Q: What does HSE give for bismuth metasilicate (Bi2SiO5) (space group Cmcm)?
A: The computed Eg^dir is 4.05 eV.

Q: What does rev-vdW-DF2 give for Bi2Te3-type indium(III) telluride?
A: The net spin moment is 0.00 μB/atom.

Task: estimate the r²SCAN result for Mo1 Rh2 Tc1 (space group I4/mmm).
Answer: ρ_calc 11.71 g cm⁻³, decomposition energy ΔEd (compound minus competing phases) 59 meV atom⁻¹, cohesive energy of the solid 5.85 eV per atom and Fermi-level density of states 0.66 per eV per atom

Q: What does r²SCAN give for Au5 Ca4 Ge3 (space group Cm)?
A: The volume is 21.4 A^3/atom.

Q: What does r²SCAN give for F3 K1 (space group R-3m)?
A: The maximum zone-center phonon frequency without the nonanalytic correction is 476 cm-1, the wavenumber of the most intense Raman band in the 120–400 cm⁻¹ region is 188 cm-1, the Raman scattering efficiency of the strongest peak in the 120–400 cm⁻¹ range is 401.5 10⁻⁹ per cm and steradian, the total Raman scattering efficiency in the 120–400 cm⁻¹ range (excluding LO modes) is 401.5 10⁻⁹ per cm and steradian and the fraction of the full spectrum's integrated Raman intensity due to the strongest line from 120 to 400 cm⁻¹ is 47 %.

Task: estimate the r2SCAN+rVV10 result for MnSbS2Br (space group C2/m).
Answer: net spin moment 0.00 μB/atom

Task: estimate the the Bethe-Salpeter equation (on r2SCAN's bands) result for Si2ON2 (space group Cmc21).
Answer: lowest singlet exciton binding energy from the Bethe–Salpeter equation 0.563 eV, E(first non-dark singlet) − E(S1) 0.000 meV and exciton singlet–triplet splitting 124.3 meV

Q: What does r²SCAN give for TlSr2SbO6 (space group R-3)?
A: The ρ_calc is 7.07 g cm⁻³, the decomposition energy ΔEd (compound minus competing phases) is 14 meV atom⁻¹ and the cohesive energy of the solid is 4.64 eV per atom.

Task: estimate the r2SCAN, of the electrons alone, at long wavelengths result for Ir2 S4 Zn1 (space group Fd-3m).
Answer: Δn 0.000 and refractive index n 3.253

Task: estimate the r²SCAN result for MoTc2Ge (space group P42/mmc).
Answer: formation enthalpy -0.01 eV per atom

Q: What does r²SCAN give for Al3 Cu1 Y1 (space group I4mm)?
A: The volume is 18.0 A^3/atom.

Task: estimate the GGA-PBEsol result for LaIr2Si2 (space group I4/mmm).
Answer: phonon-limited resistivity along the most conductive direction at 300 K 12.94 μΩ cm, electrical resistivity anisotropy ratio (max/min) 2.59 and line resistivity at 8 nm linewidth and 300 K (square cross-section) 20.7 μΩ cm

Q: What does PBEsol, for the best-conducting or the mean polarisation give for Ba1 Cu1 Ni1 P2 (space group I-4m2) (wavelength: 633, thickness: 10) (remark: above a zero of ε1 at 1.69 eV that is too damped to count)?
A: The lowest plasmon energy for the electric field along the most conductive direction or averaged over directions is 12.41 eV.

Task: estimate the a calculation of effective masses (r2SCAN on HSE06's structure, without spin-orbit coupling) result for Cu1 Ga1 Ge2 P4 (space group I-4).
Answer: hole effective mass in the lightest direction 0.36 m_e, largest principal effective mass of holes 0.37 m_e, vertical energy spacing from the valence band edge to the next band below 0.03 eV, minimum energy separation to the next conduction band for states near the CBM 0.49 eV, smallest separation ΔE_min to the next band for near-edge hole states 0.00 eV and absolute CBM offset between spin channels 0.00 eV

Task: estimate the r2SCAN with independent particles and HSE06's gap, at 589 nm result for Hg1 Nb1 O3 (space group P21/c).
Answer: refractive-index anisotropy Δn at 589 nm (when below the direct energy gap) 0.293 and index of refraction at λ = 589 nm (if hν is below the direct bandgap) 2.53

Q: What does r2SCAN+rVV10 give for As1 I6 Sb1 (space group R3)?
A: The ρ_calc is 5.08 g cm⁻³, the decomposition energy ΔEd (compound minus competing phases) is 5 meV atom⁻¹ and the cohesive energy of the solid is 2.10 eV per atom.

Task: estimate the r²SCAN result for chalcopyrite magnesium silicon nitride (space group I-42d).
Answer: electronic dielectric permittivity εel (r2SCAN meta-GGA) 4.16

Q: What does r²SCAN give for thallium formate (TlHCO2) (space group Pnna)?
A: The volume is 15.6 A^3/atom.

Task: estimate the r²SCAN result for Mo2 P3 (space group P63/mmc).
Answer: net spin moment 0.00 μB/atom

Task: estimate the r²SCAN result for Ce1 N6 Sr2 Ta2 (space group I4/mmm).
Answer: total (electronic + ionic) dielectric constant 38.2

Task: estimate the HSE result for Al2 C1 N2 Si1 (space group Imm2).
Answer: computed Eg^dir 3.46 eV

Task: estimate the r²SCAN result for Al5 Ba1 (space group P6/mmm).
Answer: ρ_calc 3.46 g cm⁻³, decomposition energy ΔEd (compound minus competing phases) 77 meV atom⁻¹, cohesive energy of the solid 3.49 eV per atom and Fermi-level density of states 0.40 per eV per atom

Task: estimate the HSE result for CoF2 (space group P42/mnm).
Answer: net spin moment 0.00 μB/atom

Task: estimate the DD-r2SCANH with spin-orbit coupling result for Ag1 F1 O2 Ti1 (space group Ima2).
Answer: computed VBM–CBM gap 3.37 eV

Q: What does r²SCAN give for Pb1 S2 Sr1 (space group I41/amd)?
A: The decomposition energy ΔEd (compound minus competing phases) is 6 meV atom⁻¹.

Q: What does r2SCAN+U give for Al1 In1 Mo1 O6 (space group P321)?
A: The decomposition energy ΔEd (compound minus competing phases) is 62 meV atom⁻¹.

Q: What does r2SCAN+rVV10 give for Au1 Bi2 Pd4 (space group C2/m)?
A: The volume is 18.5 A^3/atom.

Task: estimate the HSE result for B1 barium telluride.
Answer: computed VBM–CBM gap 2.33 eV

Q: What does r²SCAN give for Ba1 Ga2 Pt2 (space group I4/mmm)?
A: The ρ_calc is 10.33 g cm⁻³, the decomposition energy ΔEd (compound minus competing phases) is 72 meV atom⁻¹, the cohesive energy of the solid is 4.66 eV per atom and the Fermi-level density of states is 0.47 per eV per atom.

Q: What does HSE give for Ba2 F6 Zn1 (space group I4/m)?
A: The net spin moment is 0.00 μB/atom.

Q: What does r²SCAN give for Cl1 F1 H1 Rb1 (space group Pmc21)?
A: The K0 is 15 GPa.

Q: What does r²SCAN give for Ac2 Br1 Ge1 (space group R-3m)?
A: The electrical resistivity of a square nanowire 8 nm wide at 300 K (r2SCAN) is 73.1 μΩ cm.